- Ti2ZrCo3 in P4/mmm: GGA-PBEsol elastic constant C33 313.6 GPa, elastic constant C44 51.18 GPa, Poisson's ratio (Hill average) 0.359, longitudinal speed of sound in a polycrystal 5.899 km/s, transverse speed of sound in a polycrystal 2.764 km/s, elastic Debye temperature 389.1 K
- LiIn$_{3}$P$_{2}$Te$_{2}$ in P$\bar{4}$m2: N12 elastic constant C33 55.09 GPa, elastic constant C44 14.98 GPa, Poisson's ratio (Hill average) 0.313, longitudinal speed of sound in a polycrystal 3.643 km/s, transverse speed of sound in a polycrystal 1.899 km/s, elastic Debye temperature 207.5 K
- Ta$_{2}$V$_{3}$Rh in R$\bar{3}$m: HSE elastic constant C33 415.0 GPa, elastic constant C44 78.40 GPa, Poisson's ratio (Hill average) 0.343, longitudinal speed of sound in a polycrystal 5.553 km/s, transverse speed of sound in a polycrystal 2.717 km/s, elastic Debye temperature 369.9 K
- potassium hexafluorobromate in R$\bar{3}$m: GGA-PBEsol elastic constant C33 35.84 GPa, elastic constant C44 6.49 GPa, Poisson's ratio (Hill average) 0.326, longitudinal speed of sound in a polycrystal 2.900 km/s, transverse speed of sound in a polycrystal 1.474 km/s, elastic Debye temperature 197.6 K
- SrPbCr$_{2}$O$_{8}$ in I$\bar{4}$m2: HSE elastic constant C33 174.4 GPa, elastic constant C44 19.56 GPa, Poisson's ratio (Hill average) 0.360, longitudinal speed of sound in a polycrystal 4.289 km/s, transverse speed of sound in a polycrystal 2.005 km/s, elastic Debye temperature 268.4 K
- CdGeCl6 in R-3, on the lattice of CdSnCl6: HSE elastic constant C33 44.15 GPa, elastic constant C44 7.63 GPa, Poisson's ratio (Hill average) 0.261, longitudinal speed of sound in a polycrystal 2.942 km/s, transverse speed of sound in a polycrystal 1.674 km/s, elastic Debye temperature 187.9 K
- Nb$_{4}$Pd$_{3}$ in P6/mmm: r²SCAN elastic constant C33 386.3 GPa, elastic constant C44 76.13 GPa, Poisson's ratio (Hill average) 0.284, longitudinal speed of sound in a polycrystal 5.921 km/s, transverse speed of sound in a polycrystal 3.251 km/s, elastic Debye temperature 422.4 K
- CaCdGa$_{3}$ in I$\bar{4}$m2: r²SCAN elastic constant C33 136.6 GPa, elastic constant C44 35.64 GPa, Poisson's ratio (Hill average) 0.254, longitudinal speed of sound in a polycrystal 4.267 km/s, transverse speed of sound in a polycrystal 2.450 km/s, elastic Debye temperature 294.2 K
- NaMg2AlSe4 in I-42m: r²SCAN elastic constant C33 41.18 GPa, elastic constant C44 24.28 GPa, Poisson's ratio (Hill average) 0.353, longitudinal speed of sound in a polycrystal 4.346 km/s, transverse speed of sound in a polycrystal 2.073 km/s, elastic Debye temperature 233.2 K
- NaZnBiSb in I4/mmm: r²SCAN elastic constant C33 21.20 GPa, elastic constant C44 4.54 GPa, Poisson's ratio (Hill average) 0.336, longitudinal speed of sound in a polycrystal 2.524 km/s, transverse speed of sound in a polycrystal 1.255 km/s, elastic Debye temperature 137.9 K
- Mg$_{3}$Lu$_{4}$Al in P4/mmm: GGA-PBEsol elastic constant C33 61.49 GPa, elastic constant C44 60.74 GPa, Poisson's ratio (Hill average) 0.260, longitudinal speed of sound in a polycrystal 3.624 km/s, transverse speed of sound in a polycrystal 2.064 km/s, elastic Debye temperature 237.5 K
- La$_{2}$Au$_{6}$Al in P$\bar{3}$m1: GGA-PBEsol elastic constant C33 150.5 GPa, elastic constant C44 31.95 GPa, Poisson's ratio (Hill average) 0.393, longitudinal speed of sound in a polycrystal 3.270 km/s, transverse speed of sound in a polycrystal 1.373 km/s, elastic Debye temperature 167.8 K
- V$_{4}$AlSn in I422, on the lattice of Ta4AlSn: r²SCAN elastic constant C33 190.6 GPa, elastic constant C44 47.05 GPa, Poisson's ratio (Hill average) 0.234, longitudinal speed of sound in a polycrystal 4.508 km/s, transverse speed of sound in a polycrystal 2.656 km/s, elastic Debye temperature 333.0 K
- Nb$_{4}$FeCu$_{3}$ in P4/mmm: GGA-PBEsol elastic constant C33 248.8 GPa, elastic constant C44 98.93 GPa, Poisson's ratio (Hill average) 0.366, longitudinal speed of sound in a polycrystal 5.380 km/s, transverse speed of sound in a polycrystal 2.475 km/s, elastic Debye temperature 341.7 K
- Al6P2AsSb3 in P3m1: GGA-PBEsol elastic constant C33 134.0 GPa, elastic constant C44 26.08 GPa, Poisson's ratio (Hill average) 0.281, Vickers hardness (empirical estimate) 4.975 GPa, longitudinal speed of sound in a polycrystal 5.431 km/s, transverse speed of sound in a polycrystal 2.999 km/s
- Mg$_{2}$Cd$_{3}$Te$_{5}$ in I$\bar{4}$m2: HSE elastic constant C33 49.36 GPa, elastic constant C44 19.59 GPa, Poisson's ratio (Hill average) 0.336, longitudinal speed of sound in a polycrystal 3.423 km/s, transverse speed of sound in a polycrystal 1.703 km/s, elastic Debye temperature 174.5 K